a SnHf$_3$O$_8$(11-1) slab (P1, #1) was studied in r2SCAN, where its surface energy equals 1.38 J/m².
Within r2SCAN+D4, C$_6$N$_4$ (tetracyanoethylene) (P2$_1$/c, #14) is found to have an energy of formation of 0.65 eV per atom.